Simulation summary

Formula & Case & Theory & Remark & Standard deviation over sites of the formation energy (charge 0) [eV] \\
\hline
O-vacancy defect in low-density a-InGaZnO₄ (5.53 g cm⁻³) & Fermi level at the conduction band minimum, against ½O2 & HSE06 (relaxed in HSE06) & a learned potential made the glass; not checked against measurements; some of its traps are shallow in r2SCAN, and may ionise in a larger cell & 0.45 \\